Q: What does ωB97X-D3(BJ) give for gaseous BHEt2 (name: diethylborane)?
A: The center-to-ligand B-H separation is 1.209 Å, the center-to-ligand B-C separation is 1.570 Å, the ∠C–B–C is 123 °, the smallest C–B–H bond angle is 117 ° and the largest carbon–boron–hydrogen bond angle is 120 °.

Q: What does ωB97X-D3(BJ) give for the transition state of the gas-phase addition WOF4 + BH3 → WH(BH2O)F4 (singlet path, step 1 of 2)?
A: The interatomic distance R(B-H) for the bond cleaved during the reaction is 1.21 Å, the Mayer bond order of the reaction's scissile B–H bond is 0.90, the r_W–H (bond formed during the reaction) is 2.56 Å, the Mayer bond order of the W–H bond formed in the reaction is 0.08, the r_B–O (bond formed during the reaction) is 1.89 Å and the Mayer bond order of the B–O bond formed in the reaction is 0.32.

Task: estimate the ωB97X-D3(BJ) result for gaseous BHF (name: fluorohydridoboron).
Answer: R_B–H 1.207 Å, R_B–F 1.308 Å and angle subtended at B by F and H 121 °

Task: estimate the ωB97X-D3(BJ) result for the TS of the addition reaction MoO2I2(g) + BH3(g) → MoH(O)(BH2O)I2(g) (step 2 of 2 on the singlet surface).
Answer: interatomic distance R(B-H) for the bond cleaved during the reaction 2.33 Å, Mayer bond order of the reaction's scissile B–H bond 0.04, r_Mo–H (bond formed during the reaction) 1.68 Å, Mayer bond order of the Mo–H bond formed in the reaction 0.87, r_B–O (bond formed during the reaction) 1.38 Å and Mayer bond order of the B–O bond formed in the reaction 1.06

Q: What does PBE0-D3(BJ) give for gaseous BH2(NEtMe)?
A: The d_B-H (central atom-ligand bond) is 1.197 Å, the d_B-N (central atom-ligand bond) is 1.384 Å, the IAO partial charge of the central B atom is -0.04 e and the Bader partial charge on the B centre is 1.97 e.

Task: estimate the ωB97X-D3(BJ) result for gaseous BH3(py) (name: trihydrido(pyridine)boron).
Answer: center-to-ligand B-H separation 1.219 Å, R_B–N 1.623 Å, min ∠H-B-H 113 °, max. bond angle H-B-H 114 °, smallest H–B–N bond angle 105 ° and largest hydrogen–boron–nitrogen bond angle 106 °

Q: What does ωB97X-D3(BJ) give for gaseous BHBr2⁺ (doublet, cation of: dibromoborane)?
A: The R_B–H is 1.176 Å, the center-to-ligand B-Br separation is 1.900 Å, the ∠Br–B–Br is 97 ° and the angle subtended at B by Br and H is 132 °.

Task: estimate the ωB97X-D3(BJ) result for gaseous BHI⁺ (singlet, cation of: hydridoiodoboron).
Answer: R_B–H 1.176 Å, R_B–I 1.933 Å and angle subtended at B by H and I 180 °

Task: estimate the ωB97X-D3(BJ) result for the TS of the addition reaction MoOF4(g) + BH3(g) → MoH(BH2O)F4(g) (step 2 of 2 on the singlet surface).
Answer: interatomic distance R(B-H) for the bond cleaved during the reaction 2.17 Å, Mayer bond order of the reaction's scissile B–H bond 0.04, r_Mo–H (bond formed during the reaction) 1.67 Å, Mayer bond order of the Mo–H bond formed in the reaction 0.89, r_B–O (bond formed during the reaction) 1.39 Å and Mayer bond order of the B–O bond formed in the reaction 0.99

Task: estimate the ωB97X-D3(BJ) result for an intermediate of the gas-phase addition RuOF4 + BH3 → RuH(BH2O)F4 (singlet, with both the old and the new bonds) (remark: spin-contaminated).
Answer: interatomic distance R(B-H) for the bond cleaved during the reaction 1.62 Å, Mayer bond order of the reaction's scissile B–H bond 0.25, r_Ru–H (bond formed during the reaction) 1.64 Å, Mayer bond order of the Ru–H bond formed in the reaction 0.65, r_B–O (bond formed during the reaction) 1.42 Å and Mayer bond order of the B–O bond formed in the reaction 0.91

Q: What does ωB97X-D3(BJ) give for gaseous BH2(vinyl) (name: vinylborane)?
A: The center-to-ligand B-H separation is 1.199 Å, the center-to-ligand B-C separation is 1.542 Å, the smallest C–B–H bond angle is 119 °, the largest carbon–boron–hydrogen bond angle is 122 ° and the ∠H–B–H is 119 °.